DFT results

HSE06 predicts that CsNa2AgO2 (space group I4/mmm) has a theoretical band gap of 3.2 eV.

PBEsol gives AgCu2FrS2 (space group C2/m, monoclinic) a volume of 28 Å³ per atom.

PBEsol gives HfTiCoIn (space group P4mm) (+2% uniaxial strain along [110]) a density of states within about 0.2 eV of the Fermi level of 1.199 states/eV per atom, a mean Fermi velocity of 2.131 10⁵ m/s, a largest spin moment on one atom of 0.000 μB, an energy relative to the unstrained cell of 0.423 meV/atom and a uniaxial stress, positive in tension of 1.036 GPa.

r²SCAN gives Cu6NiPt (space group P4/mmm, tetragonal) a volume of 12 Å³ per atom.

PET-MAD-S 1.6+D3(BJ) (machine-learned potential) predicts that C9H11NO3 (space group P1, triclinic) (at 1 gigapascals) has a lowest optical phonon at the zone centre (negative if imaginary) of 95.30 cm⁻¹.

optPBE-vdW predicts that D022 VPd3 (space group I4/mmm) (remark: not the ground state) has a magnetic moment of 0.2 μB per atom.

PBEsol gives AmCl2 (space group P2_1/c, monoclinic) (remark: doubtful) a theoretical band gap of 0.7 eV.

MS-B86bl predicts that RhFe3 (space group Pmmn) has a density of states within about 0.2 eV of the Fermi level of 1.597 states/eV per atom, a spin polarisation near the Fermi level of -8.11 % and a largest spin moment on one atom of 2.540 μB.